Relaxed structures from a DFT study of a Mo vacancy near the interface of amorphous HfO2 on monolayer MoS2

They can include metastable forms and reference structures, such as a clean host or a free molecule. Learned potentials proposed many of the starting structures, and made any amorphous part.

A periodic cell (H8Hf46Mo15O96S32, charge +4), relaxed in HSE06+D3(BJ):
197
Lattice="12.6898 0 0 0 10.9897 0 0 0 19.6023" pbc="T T T"
S 1.333 1.234 1.637
S 7.662 1.229 1.587
S 4.52 1.255 1.588
S 10.828 1.273 1.604
S 2.938 3.945 1.614
S 6.106 3.991 1.575
S 9.273 4 1.567
S 12.456 3.954 1.581
S 4.53 6.726 1.624
S 7.699 6.748 1.585
S 10.895 6.782 1.613
S 6.126 9.47 1.595
S 9.272 9.505 1.632
S 1.368 6.669 1.709
S 12.466 9.513 1.899
S 2.714 9.332 2.174
Mo 6.069 0.302 3.141
Mo 9.245 0.344 3.141
Mo 7.684 3.079 3.105
Mo 10.842 3.105 3.132
Mo 12.442 5.739 3.137
Mo 6.128 5.807 3.133
Mo 9.279 5.832 3.106
Mo 12.341 0.41 3.2
Mo 2.979 0.491 3.19
Mo 1.332 3.066 3.175
Mo 4.547 3.072 3.151
Mo 2.983 5.728 3.166
Mo 4.695 8.513 3.187
Mo 7.695 8.569 3.156
Mo 10.781 8.608 3.213
S 2.709 9.346 4.239
S 9.251 4.02 4.648
S 1.347 6.684 4.578
S 1.326 1.252 4.73
S 4.554 1.273 4.729
S 7.654 1.253 4.653
S 10.762 1.314 4.7
S 2.961 3.952 4.719
S 6.143 3.987 4.673
S 12.425 3.978 4.702
S 4.575 6.699 4.715
S 7.716 6.722 4.673
S 10.842 6.725 4.671
S 6.148 9.49 4.743
S 9.218 9.508 4.709
S 12.332 9.575 4.834
O 11.873 9.864 6.292
H 10.017 10.481 6.748
H 8.273 3.648 7.139
O 2.454 2.132 7.174
O 12.054 2.302 7.172
O 9.454 0.054 7.29
O 8.137 2.708 7.317
H 6.288 5.568 7.491
O 11.715 7.276 7.494
O 1.532 4.846 7.553
O 6.783 6.395 7.582
O 3.601 6.661 7.616
H 10.754 7.312 7.555
Hf 10.226 2.033 7.729
O 5.224 3.974 7.749
O 4.273 9.876 7.702
O 1.813 9.894 7.756
O 5.077 1.142 8.228
Hf 3.024 0.577 8.257
Hf 0.941 2.885 8.265
Hf 3.536 4.777 8.31
Hf 12.653 9.194 8.27
O 10.215 3.921 8.372
O 7.59 9.103 8.438
Hf 0.167 5.928 8.545
Hf 3.267 8.318 8.511
Hf 6.417 2.643 8.608
O 1.236 7.632 8.727
Hf 5.948 10.264 8.799
O 7.474 0.735 9.16
O 1.03 1.179 9.236
O 10.74 9.052 9.23
Hf 7.284 7.153 9.29
Hf 9.106 10.254 9.289
O 10.429 1.014 9.406
O 9.219 6.463 9.411
O 5.291 8.192 9.487
O 2.728 3.328 9.574
O 7.419 4.436 9.624
O 0.15 4.302 9.665
Hf 9.44 4.434 10.059
O 3.134 0.19 10.247
O 3.817 5.491 10.183
O 0.44 9.778 10.153
O 12.327 6.711 10.379
O 5.893 2.572 10.546
O 2.978 8.244 10.579
O 5.769 10.642 10.727
O 8.514 8.622 10.768
Hf 10.287 7.525 10.89
O 8.541 2.692 11.02
O 11.032 3.317 10.996
Hf 1.154 0.576 11.137
O 6.483 6.333 11.071
Hf 4.593 7.062 11.225
Hf 0.907 8.131 11.192
O 8.875 0.004 11.251
Hf 7.093 1.127 11.396
Hf 10.338 1.569 11.406
Hf 3.012 3.961 11.508
O 10.387 5.608 11.487
Hf 6.748 4.199 11.606
Hf 12.231 4.791 11.749
Hf 4.049 10.318 11.848
O 1.561 5.334 11.885
O 1.837 2.284 12.093
O 11.686 8.396 12.098
O 12.068 0.751 12.189
O 4.891 4.23 12.368
O 5.134 8.679 12.434
O 2.011 10.183 12.363
Hf 8.3 9.373 12.717
O 9.307 7.5 12.949
O 4.539 0.742 13.015
O 6.891 2.477 13.037
O 8.227 4.732 12.958
O 1.543 7.88 13.002
O 3.784 6.568 13.07
O 7.116 10.919 13.116
O 9.822 1.7 13.347
O 12.387 3.626 13.419
O 9.978 9.897 13.514
O 12.252 6.181 13.596
O 2.814 4.049 13.706
Hf 1.834 6.086 13.971
Hf 11.066 8.003 14.046
Hf 11.228 0.391 14.181
Hf 1.371 2.614 14.162
O 6.055 5.994 14.166
Hf 8.582 3.082 14.281
Hf 8.09 6.357 14.347
Hf 5.037 7.779 14.281
O 7.189 8.372 14.315
Hf 5.94 0.965 14.423
Hf 1.632 9.469 14.363
Hf 4.679 4.513 14.493
O 12.288 9.616 14.537
O 1.73 0.548 14.636
O 3.594 9.16 14.791
O 10.045 6.241 15.078
O 4.83 2.542 15.171
Hf 11.623 4.829 15.178
O 0.993 4.617 15.346
O 1.412 7.557 15.344
O 12.495 1.786 15.369
O 3.485 5.905 15.45
O 7.563 1.844 15.517
O 10.232 3.332 15.456
O 7.853 4.61 15.471
O 5.745 10.385 15.642
O 10.229 0.589 15.839
O 10.014 8.768 15.863
O 2.297 2.609 16.116
O 5.271 7.873 16.312
O 12.028 6.588 16.384
O 7.894 7.023 16.436
Hf 7.087 8.982 16.52
O 5.325 4.58 16.604
O 1.684 9.7 16.608
Hf 1.312 0.744 16.712
Hf 3.923 9.544 16.811
Hf 11.27 2.13 17.053
Hf 4.268 2.462 17.121
Hf 10.22 7.166 17.084
O 11.88 4.122 17.165
Hf 0.866 7.756 17.217
O 8.125 10.561 17.162
O 3.37 0.556 17.317
Hf 1.267 4.017 17.299
Hf 7.241 5.147 17.294
O 12.116 0.163 17.433
Hf 3.842 6.03 17.436
Hf 10.31 10.222 17.362
Hf 7.797 1.602 17.487
O 3.112 7.959 17.805
O 1.671 5.962 17.873
O 11.684 8.482 17.933
O 5.855 1.6 17.952
O 0.593 2.246 18.027
O 7.852 3.5 18.099
O 3.297 4.033 18.052
O 5.684 9.513 18.117
O 9.781 1.325 18.218
O 9.206 5.722 18.219
O 9.077 8.566 18.284
H 5.869 10.416 18.41
H 9.579 4.895 18.533
O 5.711 6.199 18.517
H 5.875 7.088 18.842
H 9.022 8.341 19.211

A periodic cell (H8Hf46Mo16O96S32), relaxed in r2SCAN+rVV10:
198
Lattice="12.6898 0 0 0 10.9897 0 0 0 19.6023" pbc="T T T"
S 1.325 1.498 1.532
S 4.47 1.505 1.508
S 7.656 1.495 1.462
S 10.866 1.508 1.518
S 2.899 4.239 1.545
S 6.067 4.234 1.499
S 9.269 4.224 1.5
S 12.447 4.23 1.513
S 1.337 6.991 1.504
S 4.473 6.999 1.527
S 7.658 6.983 1.477
S 10.854 6.975 1.472
S 6.07 9.743 1.511
S 2.917 9.751 1.508
S 9.269 9.76 1.478
S 12.454 9.758 1.486
Mo 6.076 0.583 3.043
Mo 9.246 0.59 3.029
Mo 7.666 3.321 3.037
Mo 6.082 6.073 3.05
Mo 9.25 6.072 3.03
Mo 7.669 8.819 3.03
Mo 10.862 8.82 3.015
Mo 2.905 0.583 3.083
Mo 12.43 0.575 3.083
Mo 1.324 3.321 3.102
Mo 4.498 3.326 3.079
Mo 10.847 3.335 3.075
Mo 2.911 6.075 3.085
Mo 12.437 6.074 3.05
Mo 1.332 8.822 3.057
Mo 4.497 8.827 3.071
S 9.267 9.721 4.549
S 1.31 1.478 4.644
S 4.507 1.491 4.632
S 7.657 1.486 4.58
S 10.8 1.491 4.622
S 6.101 4.246 4.613
S 9.24 4.254 4.606
S 12.421 4.266 4.633
S 1.324 6.994 4.626
S 4.515 6.993 4.626
S 7.674 6.997 4.591
S 10.826 6.993 4.574
S 2.91 9.732 4.631
S 6.101 9.742 4.614
S 12.43 9.714 4.604
S 2.927 4.243 4.653
H 9.426 10.278 6.7
H 11.38 7.521 6.791
O 12.178 2.491 7.1
H 8.461 3.4 7.217
O 2.543 2.062 7.26
O 8.2 2.474 7.35
O 9.12 10.929 7.343
H 6.328 5.429 7.426
O 12.136 7.576 7.394
O 11.701 10.876 7.362
Hf 10.448 1.648 7.605
O 1.613 4.81 7.584
O 6.802 6.262 7.58
O 3.705 6.59 7.621
O 5.262 3.863 7.773
O 4.313 9.773 7.763
O 1.873 9.728 7.941
Hf 3.059 0.472 8.291
O 5.118 1.03 8.252
Hf 0.986 2.857 8.265
Hf 3.588 4.72 8.313
Hf 12.539 9.516 8.328
O 10.223 3.589 8.353
Hf 0.267 5.971 8.526
O 7.612 8.951 8.452
Hf 6.481 2.523 8.588
Hf 3.331 8.205 8.592
Hf 5.993 10.149 8.815
O 1.478 7.363 9.109
O 7.462 0.621 9.274
O 0.995 1.122 9.265
Hf 7.322 7.014 9.275
Hf 9.11 10.128 9.336
O 9.251 6.309 9.406
O 10.712 8.91 9.385
O 10.379 0.859 9.453
O 5.36 8.06 9.52
O 2.781 3.295 9.636
O 7.454 4.305 9.599
O 0.188 4.304 9.656
Hf 9.491 4.256 9.968
O 3.845 5.489 10.201
O 3.148 0.199 10.306
O 0.445 9.735 10.298
O 12.219 6.63 10.356
O 5.918 2.476 10.555
O 3.121 8.323 10.723
O 5.755 10.516 10.748
O 8.462 8.482 10.81
Hf 10.268 7.389 10.91
O 11.114 3.159 10.958
O 8.565 2.603 11.071
O 6.548 6.202 11.096
Hf 0.911 8.004 11.14
Hf 1.176 0.542 11.168
Hf 4.681 6.998 11.268
O 8.863 10.87 11.31
Hf 7.073 1.007 11.412
Hf 10.338 1.455 11.41
Hf 3.028 3.956 11.513
O 10.369 5.436 11.507
Hf 6.797 4.089 11.592
Hf 12.231 4.698 11.682
Hf 4.031 10.182 11.849
O 1.556 5.331 11.884
O 1.821 2.28 12.116
O 11.687 8.259 12.131
O 12.081 0.684 12.247
O 4.922 4.161 12.374
O 2.044 10.199 12.447
O 5.244 8.601 12.496
Hf 8.287 9.263 12.74
O 4.551 0.617 13.043
O 8.226 4.633 13.002
O 9.304 7.385 12.985
O 1.551 7.84 12.992
O 6.885 2.377 13.063
O 3.789 6.508 13.081
O 7.126 10.821 13.167
O 9.817 1.603 13.371
O 12.376 3.574 13.423
O 9.983 9.796 13.525
O 12.267 6.122 13.627
O 2.81 4.009 13.723
Hf 1.829 6.045 13.968
Hf 11.082 7.901 14.061
Hf 11.222 0.297 14.195
Hf 1.355 2.567 14.167
O 6.056 5.917 14.185
Hf 8.569 2.979 14.292
Hf 5.041 7.701 14.324
Hf 5.93 0.864 14.447
Hf 8.088 6.258 14.367
O 7.207 8.282 14.376
Hf 1.635 9.415 14.366
Hf 4.683 4.434 14.495
O 12.287 9.524 14.584
O 1.727 0.497 14.666
O 3.593 9.087 14.819
O 10.036 6.135 15.104
O 4.812 2.461 15.164
Hf 11.619 4.75 15.17
O 12.476 1.724 15.374
O 0.992 4.562 15.359
O 1.432 7.499 15.356
O 10.226 3.247 15.471
O 7.837 4.501 15.494
O 3.504 5.857 15.454
O 7.555 1.756 15.553
O 5.746 10.289 15.679
O 10.211 0.5 15.85
O 9.94 8.691 15.885
O 2.285 2.556 16.129
O 12.024 6.564 16.349
O 5.285 7.779 16.344
O 7.894 6.901 16.451
O 5.32 4.485 16.605
Hf 7.126 8.867 16.566
O 1.674 9.642 16.631
Hf 1.3 0.684 16.726
Hf 3.941 9.491 16.836
Hf 11.251 2.071 17.059
Hf 4.257 2.417 17.123
Hf 10.205 7.085 17.092
O 11.862 4.083 17.168
Hf 0.859 7.712 17.224
O 8.108 10.496 17.191
O 3.368 0.495 17.311
Hf 1.256 3.965 17.312
Hf 7.239 5.052 17.317
O 12.104 0.089 17.43
Hf 3.841 5.981 17.443
Hf 10.286 10.154 17.392
Hf 7.773 1.522 17.526
O 1.656 5.915 17.843
O 3.108 7.898 17.791
O 5.829 1.548 17.945
O 11.642 8.426 17.931
O 0.559 2.19 18.021
O 3.282 3.986 18.046
O 7.865 3.417 18.128
O 5.697 9.372 18.134
O 9.776 1.251 18.215
O 9.204 5.636 18.21
O 8.989 8.463 18.255
O 5.711 6.098 18.497
H 9.577 4.853 18.632
H 5.904 10.214 18.563
H 5.875 6.919 18.979
H 8.847 8.249 19.182

A periodic cell (H16Hf92Mo31O192S64, charge +4), relaxed in HSE06+D3(BJ):
395
Lattice="12.6898 10.9897 0 -12.6898 10.9897 0 0 0 19.6023" pbc="T T T"
S 7.644 6.81 1.545
S -9.789 9.565 1.54
S -3.444 15.045 1.549
S -1.851 17.794 1.51
S 1.32 17.796 1.543
S -0.262 20.56 1.511
S 1.298 1.304 1.56
S -0.288 4.012 1.578
S 2.892 4.004 1.591
S -3.461 4.062 1.577
S -5.045 6.811 1.577
S -1.846 6.844 1.644
S 4.472 6.798 1.625
S -6.634 9.54 1.574
S -3.474 9.572 1.644
S 6.064 9.559 1.593
S 9.242 9.578 1.551
S -8.226 12.289 1.554
S -5.049 12.292 1.551
S -1.889 12.338 1.613
S 4.464 12.326 1.6
S 7.609 12.3 1.58
S 10.811 12.307 1.573
S -6.63 15.031 1.553
S -0.264 15.048 1.574
S 2.877 15.052 1.611
S 6.044 15.064 1.572
S 4.459 17.808 1.581
S 1.312 6.725 1.729
S 1.292 12.294 1.657
S -0.291 9.588 1.912
S 2.651 9.4 2.24
Mo -1.841 19.627 3.043
Mo -0.286 0.38 3.09
Mo -1.887 3.133 3.123
Mo 1.297 3.104 3.136
Mo -6.638 5.905 3.109
Mo -3.474 5.887 3.121
Mo 6.085 5.864 3.107
Mo -8.227 8.644 3.106
Mo -5.08 8.633 3.133
Mo 7.672 8.638 3.097
Mo -9.81 11.378 3.1
Mo -6.645 11.374 3.09
Mo -3.49 11.415 3.136
Mo 6.029 11.375 3.147
Mo 9.221 11.386 3.094
Mo -8.196 14.099 3.114
Mo -5.045 14.131 3.082
Mo 7.633 14.145 3.102
Mo -1.871 14.18 3.125
Mo 4.479 14.161 3.144
Mo -3.448 16.898 3.057
Mo -0.278 16.898 3.078
Mo 2.891 16.898 3.116
Mo 1.309 19.633 3.063
Mo -0.292 5.783 3.156
Mo 2.935 5.774 3.164
Mo 4.659 8.582 3.199
Mo -1.965 8.681 3.233
Mo -0.392 11.485 3.225
Mo 2.939 11.563 3.215
Mo 1.29 14.157 3.165
S 2.705 9.433 4.304
S 1.281 1.26 4.645
S 1.31 6.724 4.591
S 7.688 6.8 4.623
S -9.82 9.548 4.631
S 9.28 9.528 4.587
S -8.218 12.271 4.646
S -5.098 12.313 4.631
S 7.643 12.313 4.641
S 10.8 12.276 4.635
S -6.601 15.024 4.64
S -3.476 15.1 4.619
S -1.874 17.813 4.588
S 1.298 17.825 4.627
S -0.268 20.517 4.593
S -0.297 3.99 4.689
S 2.917 3.966 4.696
S -3.48 4.055 4.656
S 4.544 6.746 4.704
S -5.063 6.801 4.66
S -1.905 6.78 4.681
S -6.665 9.561 4.66
S -3.562 9.578 4.694
S 6.154 9.555 4.723
S -1.98 12.397 4.711
S 1.284 12.351 4.74
S 4.516 12.368 4.738
S -0.296 15.121 4.662
S 2.899 15.099 4.68
S 6.075 15.082 4.656
S 4.474 17.815 4.652
S -0.377 9.661 4.838
O -0.726 9.961 6.306
H -3.712 10.621 6.617
H 9.059 10.11 6.687
H -1.576 7.34 7.08
H -4.455 14.563 7.094
H -1.636 18.394 7.147
H -3.67 3.406 7.151
O 11.859 10.659 7.248
O -10.265 12.971 7.179
O 2.514 13.124 7.207
O -0.625 13.289 7.197
O -0.634 2.556 7.303
O -0.654 7.41 7.339
O 9.128 10.807 7.342
O -4.584 13.633 7.316
O -3.239 11.006 7.355
O -0.716 18.407 7.42
H 6.265 5.483 7.488
H 6.326 16.467 7.47
O 1.544 4.773 7.578
O -5.926 6.336 7.558
O 6.74 6.32 7.6
O 3.543 6.703 7.604
Hf 10.695 12.205 7.564
O 1.594 15.79 7.579
O 3.661 17.563 7.64
Hf -2.463 12.975 7.718
O -8.383 9.797 7.758
O 1.838 9.878 7.826
O 4.266 9.854 7.767
O 5.338 14.858 7.797
O -7.475 14.968 7.752
O -10.81 9.723 7.91
O 8.952 13.784 7.898
O -7.608 12.075 8.221
Hf 1.032 2.845 8.319
Hf 3.515 4.815 8.288
O -1.692 4.951 8.313
Hf -0.029 9.199 8.292
Hf -9.663 11.46 8.277
Hf 3.082 11.573 8.297
O 5.148 12.105 8.266
Hf 0.96 13.853 8.266
Hf 3.615 15.673 8.296
O -5.08 9.079 8.403
O -2.531 14.837 8.386
Hf -0.077 20.293 8.369
O 7.539 8.995 8.496
Hf 0.261 16.93 8.546
Hf 0.047 5.792 8.567
Hf -9.366 8.218 8.579
Hf 3.205 8.312 8.587
Hf -6.312 13.599 8.598
Hf 6.608 13.589 8.681
Hf -6.717 10.238 8.81
Hf 5.941 10.225 8.845
O 1.184 7.633 8.929
O 1.368 18.474 9.007
Hf -5.428 7.132 9.244
O -5.221 11.692 9.199
O 7.475 11.667 9.246
O 1.022 1.102 9.27
Hf 7.221 7.064 9.314
O -1.936 8.959 9.27
Hf -3.543 10.17 9.305
O 1.056 12.149 9.251
O -3.541 6.455 9.379
Hf 9.063 10.095 9.406
O 10.45 11.722 9.449
O -2.236 11.917 9.384
O -2.008 19.868 9.373
O 2.922 3.238 9.534
O -7.355 8.123 9.521
O 5.252 8.133 9.534
O -3.546 17.364 9.498
Hf -3.081 4.41 9.615
O 2.789 14.268 9.603
O -5.308 15.358 9.646
O 7.506 15.368 9.555
O 0.191 15.268 9.651
O 0.542 4.257 9.892
Hf -3.28 15.351 10.086
O 3.642 5.572 10.167
O 0.43 9.757 10.238
O 3.838 16.461 10.174
O -9.55 11.148 10.282
O 3.155 11.172 10.284
O 0.429 20.703 10.287
O -0.481 6.584 10.424
O -0.453 17.609 10.376
O -6.799 13.495 10.548
O 5.94 13.552 10.535
O -1.604 3.214 10.612
O 2.979 8.303 10.68
O -6.913 10.577 10.739
O 3.084 19.251 10.692
O -4.202 8.567 10.775
O 8.452 8.551 10.842
O 5.773 10.589 10.775
Hf -2.469 7.378 10.907
O -1.625 14.226 10.942
Hf -2.431 18.421 10.937
O -4.132 13.617 11.034
O 8.54 13.637 11.03
O -6.144 6.256 11.051
O 6.409 6.252 11.082
Hf 0.837 8.027 11.157
Hf -11.534 11.518 11.173
Hf 1.167 11.531 11.152
Hf 0.913 18.988 11.168
Hf -8.032 6.981 11.266
Hf 4.543 7.034 11.263
O -3.796 10.932 11.252
O 8.857 10.946 11.319
Hf 10.298 12.567 11.343
Hf 2.878 3.991 11.433
O -2.437 5.388 11.357
Hf -5.59 12.061 11.377
Hf -2.34 12.495 11.385
Hf 7.082 12.066 11.451
Hf 3.057 14.938 11.507
O -2.318 16.483 11.543
Hf -6.015 15.132 11.606
Hf 6.891 15.166 11.567
Hf -0.507 4.697 11.658
Hf -0.452 15.714 11.701
Hf -8.651 10.2 11.828
Hf 4.037 10.262 11.874
O 1.575 16.318 11.87
O 1.48 5.413 11.961
O 1.78 2.29 12.076
O -1.063 8.323 12.082
O 1.838 13.271 12.097
O -0.996 19.271 12.132
O -0.645 0.754 12.183
O -0.617 11.715 12.211
O 4.784 4.221 12.291
O 4.971 15.227 12.343
O -10.65 10.183 12.418
O 2.05 10.246 12.445
O -7.463 8.609 12.457
O 5.147 8.633 12.472
Hf -4.408 9.318 12.715
Hf 8.289 9.322 12.768
O -4.514 15.672 12.946
O -3.399 7.421 12.952
O 1.49 7.897 12.999
O -8.169 11.613 13.027
O 4.577 11.694 13.022
O -5.847 13.429 13.027
O -3.394 18.433 12.987
O 1.558 18.834 12.998
O -4.464 4.698 13.051
O 3.741 6.555 13.116
O -5.555 10.889 13.117
O 6.899 13.428 13.06
O 3.799 17.521 13.092
O 7.13 10.878 13.187
O -2.882 12.647 13.326
O 9.835 12.697 13.318
O -0.378 3.593 13.366
O -0.304 14.576 13.401
O -2.737 9.85 13.525
O 9.992 9.842 13.51
O -0.505 6.17 13.632
O -0.423 17.122 13.601
O 2.751 4.037 13.68
O 2.838 15.009 13.692
Hf 1.775 6.085 13.967
Hf -1.631 7.977 14.037
Hf 1.835 17.044 13.967
Hf 1.32 2.6 14.135
O 6.019 5.939 14.148
Hf 11.215 11.345 14.137
Hf -1.608 18.927 14.063
O -6.631 5.983 14.209
Hf -1.485 11.351 14.179
Hf 1.371 13.579 14.153
Hf 5.024 7.74 14.31
Hf -7.654 7.756 14.303
O 7.174 8.317 14.349
Hf -4.134 14.021 14.257
Hf 8.57 14.032 14.302
Hf -4.625 17.285 14.346
Hf -4.603 6.323 14.402
O -5.482 8.343 14.36
Hf 1.619 9.457 14.37
Hf -6.782 11.907 14.397
Hf 1.622 20.428 14.352
Hf 4.609 4.483 14.454
O -0.415 9.602 14.521
Hf 5.932 11.91 14.461
Hf 4.7 15.472 14.475
O -10.996 11.516 14.626
O -0.412 20.562 14.55
O 1.737 11.526 14.67
O -9.11 9.121 14.799
O 3.578 9.116 14.816
O -2.658 6.232 15.132
O -7.89 13.503 15.126
Hf -1.077 15.772 15.145
O -2.673 17.155 15.077
Hf -1.105 4.809 15.187
O 4.821 13.504 15.171
O -0.228 1.764 15.348
O 0.943 4.576 15.323
O 0.989 15.565 15.327
O 1.42 18.513 15.34
O 1.359 7.55 15.351
O -0.209 12.75 15.357
O -2.474 14.278 15.426
O -2.476 3.297 15.472
O -4.838 4.578 15.526
O 3.439 5.856 15.465
O -5.136 12.779 15.499
O -4.861 15.535 15.46
O 3.483 16.846 15.45
O -6.957 10.335 15.627
O 7.544 12.811 15.553
O 5.725 10.334 15.673
O -2.479 11.548 15.84
O 10.21 11.531 15.804
O -2.656 8.742 15.892
O 9.939 8.715 15.854
O 2.271 2.588 16.086
O 2.292 13.58 16.123
O -7.44 7.835 16.335
O 5.264 7.825 16.336
O -0.692 17.593 16.309
O 7.866 6.943 16.429
O -0.662 6.516 16.456
O -4.808 7.007 16.495
Hf -5.632 8.952 16.532
Hf 7.093 8.918 16.557
O -11.03 9.671 16.606
O 1.68 9.681 16.628
O -7.396 15.52 16.581
O 5.319 15.528 16.614
Hf -11.401 11.705 16.689
Hf 1.31 11.715 16.721
Hf -8.793 9.514 16.819
Hf 3.917 9.518 16.826
Hf -1.44 2.088 17.036
Hf -1.435 13.099 17.037
Hf -2.455 7.147 17.123
Hf -8.441 13.424 17.086
Hf 4.257 13.452 17.122
O -0.831 15.104 17.135
Hf -2.508 18.103 17.069
O -0.83 4.072 17.17
Hf 0.87 7.725 17.237
O -4.573 10.506 17.189
O 8.094 10.544 17.154
Hf 0.838 18.724 17.199
Hf 1.243 3.98 17.282
Hf -5.455 5.118 17.337
Hf 10.272 10.188 17.33
O -9.342 11.52 17.28
O 3.364 11.526 17.323
Hf 1.25 14.987 17.288
Hf -5.476 16.07 17.284
Hf 3.821 5.98 17.439
Hf -2.374 10.197 17.378
O -0.58 11.136 17.428
O 12.088 11.111 17.406
Hf 3.825 16.998 17.432
Hf -4.907 12.541 17.467
Hf 7.768 12.568 17.519
O 3.096 7.92 17.804
O 1.634 16.933 17.828
O 3.079 18.916 17.789
O 1.671 5.915 17.874
O -0.97 8.47 17.943
O -6.854 12.554 17.895
O -1.071 19.429 17.914
O 0.578 2.203 18.002
O 3.275 3.981 18.037
O 5.824 12.571 17.962
O 0.564 13.225 18.017
O 3.271 15.013 18.05
O -7.041 9.493 18.109
O 5.678 9.457 18.138
O -4.853 14.432 18.089
O 7.833 14.459 18.147
O -3.475 5.682 18.227
O 8.974 8.512 18.223
O -2.916 12.29 18.202
O 9.76 12.274 18.193
O -3.516 16.661 18.207
O -3.54 8.549 18.35
H -6.861 10.384 18.439
H 5.868 10.352 18.45
O 5.691 6.112 18.516
O -7.003 6.15 18.518
H -3.096 4.867 18.563
H -3.146 15.855 18.574
H -6.843 7 18.936
H 5.866 6.965 18.921
H 8.862 8.35 19.159
H -3.54 8.361 19.288
